At the optPBE-vdW level, the neutral Ag vacancy in Sc4RuAg [P4/mmm] (relative to the pure elements, supercell of 24 atoms) (remark: doubtful: it includes the strain energy of another functional's geometry) shows a formation enthalpy of 1.39 eV.
At the DFT-r2SCAN level, Zr2PdNiCu2Ga2 [P-4m2] shows a density of states N(E) averaged over approximately E_F ± 0.4 eV of 0.391 states/eV per atom.
At the DFT-PBEsol level, the (110) face of VMnFeAl [F-43m] (4.0 Å thick layer) (remark: doubtful) shows a specific surface energy of 2.65 J/m².
At the MS-PBEl level, Au2Ag7PdSn2 [Cm] shows a computed band gap of 0.00 eV.
According to HSEsol, As replacing In in CuAu-ordered copper indium sulfide (1 out of 8) has a computed largest gap near E_F of 1.360 eV and a computed HOMO-LUMO energy gap ΔE_HL of 1.360 eV. Measurements on undoped CuInS2 (I-42d) find a band gap of 1.53 eV (bulk).
According to DFT-PBEsol, GaAl3SbPAs2 [Amm2] has a mean atomic volume of 23.6 A^3/atom.
According to DFT-r2SCAN, Co3NiSiGe [Pmn21] has a total magnetic moment per atom of 0.47 μ_B/atom.
According to PET-OMat-S (machine-learned potential), Sr2Ni3 [Immm] has a lowest zone-centre optic mode frequency (negative when imaginary) of 90.97 cm^-1.
According to DFT-r2SCAN, the (110) face of ordered In0.5Al0.5P [I-42d] (6.0 Å thick layer) has a specific surface energy of 0.93 J/m².
At the DFT-r2SCAN level, the (101) surface of LaNbO4 [I41/a] (14.6 Å film) shows an electron affinity of 0.90 eV.
At the optPBE-vdW level, Ta replacing Nb (site 1 of 2) in niobium carbide [P63/mmc] (1 out of 24) (remark: doubtful: it includes the strain energy of another functional's geometry) shows an energy of substitution of 0.04 eV.
According to PBEsol+D3(BJ), the (100) face of ordered Ga0.4Al0.6P [C2] (12.9 Å thick layer) has an ionisation energy of 4.97 eV.
At the MACE-MPA-0 (machine-learned potential) level, Ba3HfZrO7 [Cmcm] shows a mean atomic volume of 16.5 A^3/atom.
According to HSE06+D3(BJ), Ge substituting for P in PNF2 [Cmc21] (1 in 8) has a computed largest gap near E_F of 5.053 eV, a computed HOMO-LUMO energy gap ΔE_HL of 1.594 eV, a M_tot per cell of 1 Bohr magnetons and a largest local spin magnetic moment μ_spin of 0.577 Bohr magnetons.
According to DFT-PBEsol, RbTlIn2I3Cl [Pm] (remark: doubtful) has a conduction-band effective mass of 0.35 m₀.
At the DFT-r2SCAN level, a neutral native Pd interstitial in Y3PdIn5 [P31m] (calculated in a cell of 27 atoms) shows a density of states N(E) averaged over approximately E_F ± 0.4 eV of 0.318 states/eV per atom.
At the DFT-PBEsol level, the (11-20) face of KTlAu2Te2 [P-3m1] (7.0 Å thick layer) shows an ionisation energy of 4.41 eV.
At the vdW-DF3-opt1 level, the (10-10) face of La2Cu3Al [P63/mmc] (4.8 Å thick layer) (remark: doubtful: it includes the strain energy of another functional's geometry) shows a specific surface energy of 1.12 J/m².
At the DFT-HSE06 level, Mg replacing Al in aluminum vanadate [P2/c] (1 out of 4) shows a unit-cell parameter a of 4.361 Å, a lattice parameter b of 5.419 Å, a c of 4.745 Å, an average distance from the dopant site to its 6 nearest neighbors of 2.048 Å and a relative change in mean atomic volume of 3.593 %.
According to HISS, the (100) face of CoPtNi2 [I-4m2] (9.0 Å thick layer) (remark: doubtful: the cells may be in different spin or electronic states, so their differences needn't come from the stated change) has an electron work function of 4.36 eV.
At the DFT-r2SCAN level, a two-dimensional crystal of ScBiTe3 [R3m] (1-layer-thick film) (remark: doubtful) shows an ionisation energy of 6.17 eV.
According to DFT-PBEsol, the (100) face of Co2Zn2Ga [P4/mbm] (11.8 Å thick layer) has a specific surface energy of 1.96 J/m².
According to optB88-vdW, BaSeAsPO8 [Cm] (remark: doubtful: it includes the strain energy of another functional's geometry) has an E_form of -1.87 eV per atom.
At the TASK level, NaFeH3 [P63/mmc] shows a density of states N(E) averaged over approximately E_F ± 0.2 eV of 0.263 states/eV per atom, a spin polarization near E_F of -63.45 % and a largest local spin magnetic moment μ_spin of 2.364 Bohr magnetons.
At the DFT-r2SCAN level, a neutral native Si interstitial in Ca2TiPt3Si4 [P-4m2] (calculated in a cell of 30 atoms) shows a density of states N(E) averaged over approximately E_F ± 0.4 eV of 0.435 states/eV per atom.
According to PET-OMAD-S (machine-learned potential), TiNb2Ru3 [P-3m1] has a C44 of 48.12 GPa, a Voigt-Reuss-Hill Poisson ratio ν_VRH of 0.393, an isotropic aggregate V_P of 5.518 km s⁻¹, a polycrystalline transverse sound velocity of 2.316 km s⁻¹ and a Debye temperature derived from elastic moduli of 315.9 K.
At the MS1 level, the (11-20) face of InSn2Te3 [P-3m1] (4.4 Å thick layer) shows an electron work function of 4.12 eV.
At the DFT-PBEsol level, the neutral Mn vacancy (next to 2 Ga, 5 Ge and 6 Mn) in Mn4GaGe3 [R3] (calculated in a cell of 32 atoms) shows a density of states N(E) averaged over approximately E_F ± 0.4 eV of 0.776 states/eV per atom, a spin polarization near E_F of -8.12 %, a M_tot per cell of 23.14 Bohr magnetons and a largest local spin magnetic moment μ_spin of 1.891 Bohr magnetons.
At the rVV10 level, the neutral Te vacancy (next to 1 Mo and 2 V) in Mo3VS4Te4 [Imm2] (calculated in a cell of 24 atoms) shows a density of states N(E) averaged over approximately E_F ± 0.4 eV of 0.367 states/eV per atom, a spin polarization near E_F of 6.80 %, a M_tot per cell of 0.913 Bohr magnetons and a largest local spin magnetic moment μ_spin of 0.320 Bohr magnetons.
According to DFT-r2SCAN, the (100) surface of CoSi [Pnma] (5.3 Å film) has a computed band gap of 0.00 eV.
At the optPBE-vdW level, Cd substituting for Nb in NbIr [P4/mmm] (1 in 16) shows a density of states N(E) averaged over approximately E_F ± 0.4 eV of 0.841 states/eV per atom.
At the r²SCAN+D3(BJ) level, a two-dimensional crystal of SnZrBr6 [C2/m] (1-layer-thick film) shows a computed direct band gap of 2.089 eV.